Calculated properties

Q: What does r2SCAN+rVV10 give for Pca2₁ Hf0.5Zr0.5O2 with 12.5% La on cation sites, compensated by vacancies on 3.12% of O sites (coherent with the (001) plane of the polar phase at 0% biaxial strain, in its own most stable orientation, one SQS supercell (Hf14Zr14La4O62))?
A: The cell volume normalized per cation site is 34.87 Å3 and the half the trace of the in-plane stress tensor (tensile positive) is -0.1 GPa.

Q: What does r2SCAN+rVV10 give for Y,Cl-codoped polar orthorhombic ZrO2 (Pca2₁) with Y on 6.25% of cation sites and Cl on 3.12% of anion sites (zero external stress, single Zr30Y2O62Cl2 SQS cell, concerted ferroelectric switching by O migration across the cation layers via Pbcm)?
A: The saddle-point volume per cation site is 34.11 Å3 and the calculated Eg (at the transition state) is 4.31 eV.

Task: estimate the r2SCAN+rVV10 result for Pca2₁ ZrO2 with 6.25% Ba on cation sites, compensated by vacancies on 3.12% of O sites (coherent with the (111) plane of the polar phase at -2% biaxial strain, in its own most stable orientation, one SQS supercell (Zr30Ba2O62)).
Answer: cell volume normalized per cation site 33.76 Å3 and half the trace of the in-plane stress tensor (tensile positive) -7.5 GPa

Q: What does r2SCAN+rVV10 give for beryllium-doped Hf0.5Zr0.5O2, antipolar orthorhombic phase (Pbca), 3.12% of cation sites doped, 1.56% of oxygen sites vacant as compensation (coherent with the (001) plane of the polar phase at -2% biaxial strain, in its own most stable orientation, one SQS supercell (Zr16Hf15BeO63))?
A: The cell volume normalized per cation site is 33.32 Å3 and the half the trace of the in-plane stress tensor (tensile positive) is 0.2 GPa.

Task: estimate the r2SCAN+rVV10 result for wurtzite AlN alloyed with Sr and Si at 12.5% and 12.5% of the cation sites, respectively (zero stress, single Al36Sr6Si6N48 SQS, homogeneous polarization switching via the nonpolar h-BN-like phase).
Answer: saddle-point volume per cation site 21.49 Å3, ratio of lattice constants c/a at the transition state 1.278 and calculated Eg (at the transition state) 2.41 eV

Q: What does r2SCAN+rVV10 give for vacancy-compensated La-doped Pca2₁ HfO2 (La on 12.5% of cation sites, vacancies on 3.12% of O sites) with the dopants filling adjacent cation planes normal to b in turn (Hf28La4O62 supercell, cell shape and volume relaxed to zero stress)?
A: The cell volume normalized per cation site is 34.49 Å3 and the average anion off-centering along the polar direction, relative to the fluorite sites is 0.257 angstrom.

Q: What does r2SCAN+rVV10 give for Sb-doped rocksalt AlN with 8.33% of the cation sites substituted (zero pressure, one Al44Sb4N48 SQS)?
A: The cell volume normalized per cation site is 17.86 Å3.

Q: What does r2SCAN+rVV10 give for polar orthorhombic (Pca21) Hf0.5Zr0.5O2 ((101) film at +1% biaxial strain, one quasi-random Hf16Zr16O64 cell, uniform polarization reversal with the polar and spacer layers swapping roles) (remark: another path to the same state is lower)?
A: The saddle-point volume per cation site is 35.92 Å3 and the calculated Eg (at the transition state) is 5.01 eV.